{"formula": "amorphous Ga-Zn oxide (Ga:Zn = 1:1)", "case": "Zn atom (neighbours O at 1.86, 1.92 and 1.96 Å; H at 1.77 Å; nearest metal Zn at 3.06 Å; 1.77 Å from the defect) at interstitial H (charge 0; as H on metal; nearest metals Zn at 1.8 Å, Zn at 1.9 Å, Zn at 3.0 Å, Ga at 3.2 Å and Zn at 3.3 Å)", "xc": "LAK on r²SCAN geometries", "remark": "a learned potential made the glass; the structure isn't a minimum in HSE06; the isotropic part lacks core polarization; this form is never the stable one in HSE06", "A_iso(⁶⁷Zn) [MHz]": -40.5, "smallest-magnitude principal value of the ⁶⁷Zn hyperfine tensor [MHz]": -18.4, "intermediate-magnitude principal value of the ⁶⁷Zn hyperfine tensor [MHz]": -46.7, "largest-magnitude principal value of the ⁶⁷Zn hyperfine tensor [MHz]": -56.3}
{"formula": "InGaZnO4 in the amorphous state", "case": "Zn atom (neighbours O at 1.92, 1.92, 2.09 and 2.32 Å; nearest metal Zn at 2.83 Å; 2.21 Å from the defect) at an O vacancy (charge +1; the missing O was bonded to 1 In, 1 Ga and 2 Zn; nearest metals Ga at 1.9 Å, Zn at 2.2 Å, Zn at 2.3 Å, In at 2.4 Å and Zn at 3.3 Å)", "xc": "HSE06 on r²SCAN geometries", "remark": "not checked against measurements; a learned potential made the glass; it may ionize in a larger cell; the isotropic part lacks core polarization; this form is never the stable one in HSE06", "A_iso(⁶⁷Zn) [MHz]": 34.1, "smallest-magnitude principal value of the ⁶⁷Zn hyperfine tensor [MHz]": 28.7, "intermediate-magnitude principal value of the ⁶⁷Zn hyperfine tensor [MHz]": 32.2, "largest-magnitude principal value of the ⁶⁷Zn hyperfine tensor [MHz]": 41.2}